| Compound | Space group | Functional | Remark | Enthalpy of mixing ΔH_mix from the I-42m end members AgZn2BO4 and AgZn2GaO4 [meV per atom] |
|---|---|---|---|---|
| Ag3Zn6Ga2BO12 | I222 | DFT-LDA | doubtful: it includes the strain energy of another functional's geometry | 6.766 |